compound; case; theory; remark; shortest Si-Br bond distance [Å]; longest Si–Br bond length [Å]; adsorbate–substrate bond distance d(Si–O) [Å]; adsorbate–substrate bond distance d(Si–Ru) [Å]; vertical distance above the highest heavy atom of the adsorbate-free surface [Å]
0.25 ML O(hcp)/Ru(0001)-(2×2); "Si atom (in Br2Si; bonded to 2 Br, and to O and Ru of the surface) of reacted SiBr4 (split into Br2Si (on O and Ru) and 2 × Br (on Ru)), surface coverage 0.99 nm⁻²"; r2SCAN+rVV10; other products may be lower; 2.24; 2.39; 1.62; 2.38; 0.9